Computed values

InGaZnO4 (amorphous, low density, 4.75 g/cm³), O atom (bonded to 1 In, 1 Ga and 1 Zn at 1.85 to 2.11 Å), quenched sample no. 1, free of defects | r2SCAN with semicore states (remark: such values missed their lab check; a learned potential made the glass) | electric quadrupole coupling constant C_Q of the O-17 nucleus 5.85 MHz
amorphous SiO2 with 4.1 OH groups/nm², C atom (in C3H10N, which has no bond to the surface; bonded to 3 H and C) of reacted HNEtMe (turned into C3H10N (with H from the slab, with no bond to the surface)), surface coverage 0.69 nm⁻² | PBEsol ΔSCF on r2SCAN+rVV10 geometries (remark: its lab check passed, but had no case like this; one small patch, and a learned potential made the glass; the surface is metastable, as it has a lower form; other products may be lower) | C 1s BE (vs. E_vac of the adsorbate-free surface, one-point calibration to experiment) 290.86 eV